Compound & Symmetry & Case & Functional & Remark & Formation energy [eV] \\
\hline
SnGe$_{11}$Si$_{4}$ & No. 1 & neutral vacant Si site (site 1 of 4), vs. pure elements, 32 atoms/cell & HSE06 & doubtful: it includes the strain energy of another functional's geometry & 3.00 \\
K$_{2}$Li$_{3}$I$_{5}$ & No. 12 & neutral vacant K site, vs. pure elements, 30 atoms/cell & SCAN & doubtful: it includes the strain energy of another functional's geometry & 4.46 \\
YSc4InN6 & P-3m1 & neutral H interstitial, 36-atom cell, from the pure elements & BEEF-vdW & doubtful: it includes the strain energy of another functional's geometry & 1.06 \\
Hf$_{2}$Se$_{3}$Te & No. 8 & neutral vacant Hf site (next to 6 Se), vs. pure elements, 36 atoms/cell & LDA & doubtful: it includes the strain energy of another functional's geometry & 6.07 \\
SrRh$_{6}$SbAs$_{3}$ & No. 187 & neutral Sb-on-Rh antisite defect (11-fold site), vs. pure elements, 33 atoms/cell & mBEEF & doubtful: it includes the strain energy of another functional's geometry & 2.55 \\
InAl$_{8}$ & No. 139 & neutral In-on-Al antisite defect (next to 11 Al and 1 In), 27-atom host supercell, Al-rich regime & WC & doubtful: it includes the strain energy of another functional's geometry & 0.12 \\
In3AlAsSb3 & C2 & neutral Al-on-As antisite, 48-atom cell, from the pure elements & PET-OMAD-S (machine-learned potential) & - & 1.95 \\
ScAg$_{2}$GaS$_{4}$ & No. 82 & neutral interstitial Ag, vs. pure elements, 32 atoms/cell & optPBE-vdW & doubtful: it includes the strain energy of another functional's geometry & 2.25 \\
InGa$_{7}$Te$_{3}$Se$_{5}$ & No. 156 & neutral vacant Te site (site 3 of 3), vs. pure elements, 48 atoms/cell & rev-vdW-DF2 & - & 0.50 \\
SrSn2Te3 & P-3m1 & neutral Sn vacancy, 24-atom cell, from the pure elements & r2SCAN & - & 1.30 \\
CuSnSbSe$_{3}$ & No. 11 & neutral interstitial Sn, vs. pure elements, 24 atoms/cell & HSE06 & doubtful: it includes the strain energy of another functional's geometry & 1.61 \\
Ba2RuN2 & I4/mmm & neutral Ru interstitial, 25-atom cell, from the pure elements & SCAN+rVV10 & doubtful: it includes the strain energy of another functional's geometry & 2.80 \\